Computed values

r2SCAN meta-GGA gives thortveitite-type YDS a calculated density of 4.01 g cm⁻³, a formation energy with respect to competing phases of -23 meV per atom and an atomisation energy per atom of 6.91 eV/atom. As measured, it has a density of 4.05 g/cm³ (keiviite, monoclinic, thortveitite group). vdW-DF-cx predicts that trigonal Na2PdCl6 (sodium hexachloropalladate) (space group P-31m) has a calculated density of 2.53 g cm⁻³ and a formation energy with respect to competing phases of 35 meV per atom. DFT (PBE) gives cubic Rb-Ba-Pt compound RbBaPt4 (space group F-43m) a calculated density of 13.02 g cm⁻³, a formation energy with respect to competing phases of 3 meV per atom, an atomisation energy per atom of 4.59 eV/atom and an electronic density of states at the Fermi level N(EF) of 0.32 per eV per atom. r2SCAN+rVV10 predicts that antifluorite dilithium selenide (space group Fm-3m) has a calculated density of 2.91 g cm⁻³, a formation energy with respect to competing phases of -329 meV per atom and an atomisation energy per atom of 3.40 eV/atom. In the lab, it shows a density of 2.91 g/cm³ and a cohesive energy of 3.34 eV per atom (heats of formation). r2SCAN meta-GGA predicts that tetragonal CsLiWO4 (caesium lithium tungstate) (space group I-4) has a calculated density of 4.46 g cm⁻³, a formation energy with respect to competing phases of -25 meV per atom and an atomisation energy per atom of 5.51 eV/atom. DFT (PBEsol) predicts that tetragonal barium titanium nitride BaTiN2 (space group P4/nmm) has a calculated density of 5.69 g cm⁻³. r2SCAN meta-GGA predicts that tetragonal CaSiO3 (monocalcium silicate) (space group I4/mcm) has a calculated density of 4.24 g cm⁻³, a formation energy with respect to competing phases of 194 meV per atom and an atomisation energy per atom of 6.14 eV/atom. Experiment gives CaSiO3 (phase not stated) a density of 2905 kg/m³. r2SCAN meta-GGA gives tetragonal potassium silver oxide KAgO (space group I4/mmm) a calculated density of 4.11 g cm⁻³, a formation energy with respect to competing phases of -58 meV per atom and an atomisation energy per atom of 3.07 eV/atom. Experiment gives KAgO (tetragonal, I-4) a density of 4.04 g/cm³ (X-ray density). DFT (PBE) gives orthorhombic strontium platinum germanide SrPtGe (space group Pnma) a calculated density of 8.92 g cm⁻³, a formation energy with respect to competing phases of 106 meV per atom, an atomisation energy per atom of 4.42 eV/atom and an electronic density of states at the Fermi level N(EF) of 0.52 per eV per atom. r2SCAN+rVV10 gives rhombohedral mercury zinc oxide HgZnO2 (space group R-3m) a calculated density of 9.34 g cm⁻³, a formation energy with respect to competing phases of 49 meV per atom and an atomisation energy per atom of 3.04 eV/atom. r2SCAN+rVV10 predicts that tetragonal Na-Lu-Pd-Ag compound Na2Lu6Pd5Ag2 (space group I4/mmm) has a calculated density of 9.60 g cm⁻³, an atomisation energy per atom of 4.54 eV/atom and an electronic density of states at the Fermi level N(EF) of 0.483 per eV per atom. r2SCAN meta-GGA predicts that orthorhombic La-Co-Ga compound LaCo2Ga8 (space group Pbam) has a calculated density of 7.60 g cm⁻³, a formation energy with respect to competing phases of 14 meV per atom, an atomisation energy per atom of 3.64 eV/atom and an electronic density of states at the Fermi level N(EF) of 0.28 per eV per atom. r2SCAN meta-GGA predicts that orthorhombic La-Rh-Bi compound LaRhBi (space group Pnma) has a calculated density of 10.09 g cm⁻³, a formation energy with respect to competing phases of 36 meV per atom, an atomisation energy per atom of 4.75 eV/atom and an electronic density of states at the Fermi level N(EF) of 0.88 per eV per atom. r2SCAN meta-GGA predicts that orthorhombic Ge2 P1 Pd6 (space group Pnma) has a calculated density of 10.07 g cm⁻³, a formation energy with respect to competing phases of 27 meV per atom, an atomisation energy per atom of 4.47 eV/atom and an electronic density of states at the Fermi level N(EF) of 0.27 per eV per atom. r2SCAN meta-GGA predicts that hexagonal barium nickel bromide Ba2Ni2Br (space group P-6m2) has a calculated density of 5.53 g cm⁻³, a formation energy with respect to competing phases of 6 meV per atom, an atomisation energy per atom of 3.71 eV/atom and an electronic density of states at the Fermi level N(EF) of 0.27 per eV per atom. r2SCAN+rVV10 gives monoclinic potassium lutetium iodide K3LuI6 (space group C2) a calculated density of 3.85 g cm⁻³, a formation energy with respect to competing phases of 30 meV per atom and an atomisation energy per atom of 3.21 eV/atom. r2SCAN+rVV10 predicts that Ag2CdI4 (space group I-4) has a calculated density of 5.45 g cm⁻³, a formation energy with respect to competing phases of 18 meV per atom and an atomisation energy per atom of 2.37 eV/atom. r2SCAN meta-GGA predicts that orthorhombic Li-Mo-Ni compound LiMo2Ni6 (space group Immm) has a calculated density of 8.65 g cm⁻³, a formation energy with respect to competing phases of 82 meV per atom, an atomisation energy per atom of 4.49 eV/atom and an electronic density of states at the Fermi level N(EF) of 0.67 per eV per atom. r2SCAN meta-GGA gives cubic Pt-Ag compound PtAg (space group Fd-3m) a calculated density of 15.73 g cm⁻³, an atomisation energy per atom of 4.34 eV/atom and an electronic density of states at the Fermi level N(EF) of 0.531 per eV per atom. r2SCAN+rVV10 predicts that tetragonal Ba3 N2 O1 Zn1 (space group P4/mmm) has a calculated density of 5.68 g cm⁻³, a formation energy with respect to competing phases of 9 meV per atom and an atomisation energy per atom of 4.24 eV/atom. r2SCAN+rVV10 predicts that rhombohedral C1 Hf2 S2 (space group R3m) (no spin) has a calculated density of 7.90 g cm⁻³, an atomisation energy per atom of 6.65 eV/atom and an electronic density of states at the Fermi level N(EF) of 0.149 per eV per atom. DFT-LDA predicts that rhombohedral titanium molybdenum sulfide Ti2Mo5S13 (space group R3) has a calculated density of 4.99 g cm⁻³ and an electronic density of states at the Fermi level N(EF) of 0.18 per eV per atom. r2SCAN meta-GGA predicts that Sc2TcCo (space group Fm-3m) has a calculated density of 6.26 g cm⁻³, a formation energy with respect to competing phases of 136 meV per atom, an atomisation energy per atom of 4.90 eV/atom and an electronic density of states at the Fermi level N(EF) of 0.60 per eV per atom. r2SCAN+rVV10 gives monoclinic lithium magnesium chloride LiMgCl3 (space group P2_1/m) a calculated density of 2.28 g cm⁻³ and an atomisation energy per atom of 3.64 eV/atom.